First-principles data

| Crystal | Symmetry | Case | Functional | Remark | Result |
|---|---|---|---|---|---|
| ScV3O6 | R3 | - | r²SCAN | - | volume 10.5 Å³/atom |
| MgZn2CdO4 | Pmmm | - | HSE | doubtful: it includes the strain energy of another functional's geometry | formation energy -1.63 eV/atom |
| (100)-oriented Cu2GeSTe2 surface | Imm2 | 4.2 Å thick | r2SCAN+SOC | - | electron affinity 3.90 eV |
| (11-20)-oriented SrBiO3 surface | R-3 | 12.2 Å thick | GGA-PBEsol | - | surface energy 0.57 J/m2 |